First-principles data

Crystal, Symmetry, Case, Theory, Remark, Result, lab value
Ni2InTe, Pbcm, "(100) surface plane, 7.9 Å film", PBEsol+DMFT, -, largest lasting moment of a d shell in the paramagnet 0.121 μB; largest instantaneous moment of a d shell 0.968 μB; mass enhancement of the quasiparticles 1.401, -
Cu2GeTe3, Cm, "substitutional zinc on the germanium site, 1 in 5", r²SCAN+SOC, -, density of states within about 0.4 eV of the Fermi level 0.273 states/eV per atom, -
Hf5TiN5, C2/m, -, r2SCAN meta-GGA, -, lattice constant a 9.977 Å; lattice constant b 4.524 Å; lattice constant c 6.309 Å, -
TaPtSe3Te, Cm, "2D form, 3 layers", r²SCAN+D3(BJ), -, density of states within about 0.2 eV of the Fermi level 0.557 states/eV per atom, -
Cs2NaUCl6, Fm-3m, "Se substituting for Cl, 16.7% Se", PBEsol+SOC, "doubtful: the moment doesn't fit the electron count, so bands are partly filled on this k-mesh", "net spin moment of the cell 1.562 μB; largest spin moment on one atom 1.629 μB; largest orbital moment on one atom, in size 3.826 μB", -
Ir2CoGe4, C2/m, "(001) surface plane, 11.1 Å film", HSE06 hybrid DFT, -, calculated band gap 0.00 eV, -
LaCo2, Fd-3m, "substitutional nickel on the cobalt site, 1 in 16", r2SCAN meta-GGA, doubtful: it includes the strain energy of another functional's geometry, substitution energy -0.35 eV, -
CuGaTe2, P3m1, -, DFT (PBEsol), -, formation energy -0.19 eV per atom, CuGaTe2 (I-42d): formation enthalpy -168.2 kJ/mol
La5Ag4Sn, P4/mmm, "(110) surface, 10.5 Å film", HSE06 hybrid DFT, -, density of states within about 0.2 eV of the Fermi level 0.818 states/eV per atom, -
TaWSe3Te, P3m1, -, optB86b-vdW, -, density of states within about 0.4 eV of the Fermi level 0.426 states/eV per atom, -
Ca5Cu2Cd, Fmmm, "Na substituting for Ca (9-fold site), 1 in 20", DFT (PBEsol), -, density of states within about 0.4 eV of the Fermi level 0.678 states/eV per atom, -
InGa5PSb5, P3m1, "Zn substituting for Ga (site 1 of 5), 1 in 20", r2SCAN meta-GGA, -, lattice constant a 4.300 Å; lattice constant c 21.21 Å; mean distance from the doped site to its 4 nearest neighbours 2.596 Å; change in volume per atom -0.340 %, -
Ti4BiN2S, P-6m2, -, DFT-LDA, -, density of states within about 0.4 eV of the Fermi level 0.529 states/eV per atom, -
CsSr2SbO5, Immm, -, GW (G₀W₀@r²SCAN), -, onset of strong absorption (10 per μm) 5.921 eV; reflectance at 589 nm 8.559 %; refractive index at 589 nm 1.827; extinction coefficient at 589 nm 0.000; refractive index at 193 nm 2.208; extinction coefficient at 193 nm 0.436, -
FeSeS, P2_13, "(001) surface plane, 5.5 Å film", DFT (PBEsol), -, ionization potential 4.86 eV, -
NiAl8, I4/mmm, "neutral nickel antisite on the aluminum site (next to 11 Al and 1 Ni), 27-atom cell", r2SCAN meta-GGA, -, density of states within about 0.4 eV of the Fermi level 0.417 states/eV per atom, -